BaCu₂Se₆Te₂ (P1̄) was studied in HSE06 hybrid DFT, where its calculated smallest direct gap equals 0.56 eV, its bandgap calculated with spin–orbit coupling (SOC) equals 0.41 eV and its calculated Eg^dir (with SOC) equals 0.57 eV.
Within r2SCAN+rVV10, S₂SeSr₃ (Immm) is found to have a calculated smallest direct gap of 3.14 eV.
Within HSE06 hybrid DFT, YSi4B18C (C2/m) is found to have a calculated smallest direct gap of 2.16 eV and a bandgap calculated with spin–orbit coupling (SOC) of 2.11 eV.
Within HSE06 hybrid DFT, O₁₂S₃ZnZr (R3c) is found to have a calculated smallest direct gap of 5.93 eV and a bandgap calculated with spin–orbit coupling (SOC) of 5.91 eV.